{"formula": "ordered Hf0.5Ti0.5C(11-20)", "sg": "R-3m, #166", "case": "9.4 Å film", "xc": "DFT (PBE)", "remark": "doubtful: it includes the strain energy of another functional's geometry", "γ_surf [J m⁻²]": 3.58}
{"formula": "ZnGeAs2 (zinc germanium diarsenide)", "sg": "R3m, #160", "case": "(11-20) facet, 8.0 Å film", "xc": "PBE+D3(BJ)", "remark": "doubtful: it includes the strain energy of another functional's geometry", "γ_surf [J m⁻²]": 0.71}
{"formula": "iridarsenite (iridium diarsenide)", "case": "(001) facet, 5.7 Å film", "xc": "DFT (PBEsol)", "γ_surf [J m⁻²]": 1.27}
{"formula": "HfTiSi2", "sg": "Pmn21", "case": "(100) surface, 7.4 Å film", "xc": "rSCAN", "remark": "doubtful: it includes the strain energy of another functional's geometry", "γ_surf [J m⁻²]": 1.98}